DFT results

TaVMo2 (P4/mmm) | r²SCAN | reflectivity for light of wavelength 450 nm: 56 % | reflectivity for light of wavelength 550 nm: 57 % | reflectivity for light of wavelength 633 nm: 55 % | reflectivity for light of wavelength 650 nm: 56 %
Pt9AuAl2 (P4/mmm) | r²SCAN | reflectivity for light of wavelength 450 nm: 63 % | reflectivity for light of wavelength 550 nm: 66 % | reflectivity for light of wavelength 633 nm: 65 % | reflectivity for light of wavelength 650 nm: 64 %
ScNi2B (P6222) | r²SCAN | reflectivity for light of wavelength 450 nm: 53 % | reflectivity for light of wavelength 550 nm: 50 % | reflectivity for light of wavelength 633 nm: 53 % | reflectivity for light of wavelength 650 nm: 54 %
SrRhCuSb2 (P4/nmm) | r²SCAN | reflectivity for light of wavelength 450 nm: 29 % | reflectivity for light of wavelength 550 nm: 31 % | reflectivity for light of wavelength 633 nm: 49 % | reflectivity for light of wavelength 650 nm: 50 %